Calculated properties

r²SCAN run on CaPdAlSi₂ [I-4m2, tetragonal] finished: plasma frequency = 4.59 eV, rms Fermi velocity = 8.17 ×10⁵ m/s, resistivity times mean free path = 19.7 ×10⁻¹⁶ Ω m², lowest plasma frequency = 4.01 eV, highest plasma frequency = 4.86 eV, resistivity times mean free path along best axis = 18.3 ×10⁻¹⁶ Ω m²
r²SCAN+U run on Ag₂Fe(BO₃)₂ [P-1, triclinic] finished: plasma frequency = 0.31 eV, rms Fermi velocity = 0.74 ×10⁵ m/s, resistivity times mean free path = 408 ×10⁻¹⁶ Ω m², lowest plasma frequency = 0.17 eV, highest plasma frequency = 0.38 eV, resistivity times mean free path along best axis = 297 ×10⁻¹⁶ Ω m²
r²SCAN run on Sr₃AgAl₄ [Pmmn, orthorhombic] finished: plasma frequency = 2.71 eV, rms Fermi velocity = 4.25 ×10⁵ m/s, resistivity times mean free path = 35.1 ×10⁻¹⁶ Ω m², lowest plasma frequency = 0.68 eV, highest plasma frequency = 3.59 eV, resistivity times mean free path along best axis = 24.3 ×10⁻¹⁶ Ω m²
r²SCAN run on Zr₃Rh₂Au₃ [P-62m, hexagonal] finished: plasma frequency = 3.49 eV, rms Fermi velocity = 3.86 ×10⁵ m/s, resistivity times mean free path = 16.5 ×10⁻¹⁶ Ω m², lowest plasma frequency = 2.89 eV, highest plasma frequency = 4.46 eV, resistivity times mean free path along best axis = 11.6 ×10⁻¹⁶ Ω m²
r²SCAN run on La₆RuRhIn₂ [R-3, rhombohedral] finished: plasma frequency = 2.27 eV, rms Fermi velocity = 3.55 ×10⁵ m/s, resistivity times mean free path = 35.6 ×10⁻¹⁶ Ω m², lowest plasma frequency = 2.21 eV, highest plasma frequency = 2.30 eV, resistivity times mean free path along best axis = 35.0 ×10⁻¹⁶ Ω m²
r²SCAN run on ScNi₄Sb [F-43m, cubic] finished: plasma frequency = 1.45 eV, rms Fermi velocity = 1.49 ×10⁵ m/s, resistivity times mean free path = 40.6 ×10⁻¹⁶ Ω m²
r²SCAN+rVV10 run on HgSnSe [Cmcm, orthorhombic] finished: plasma frequency = 1.18 eV, rms Fermi velocity = 5.09 ×10⁵ m/s, resistivity times mean free path = 193 ×10⁻¹⁶ Ω m², lowest plasma frequency = 0.83 eV, highest plasma frequency = 1.40 eV, resistivity times mean free path along best axis = 146 ×10⁻¹⁶ Ω m²
r²SCAN+rVV10 run on Ca6As2PS [P21/c] finished: plasma frequency = 0.75 eV, rms Fermi velocity = 2.03 ×10⁵ m/s, resistivity times mean free path = 201 ×10⁻¹⁶ Ω m², lowest plasma frequency = 0.50 eV, highest plasma frequency = 1.08 eV, resistivity times mean free path along best axis = 109 ×10⁻¹⁶ Ω m²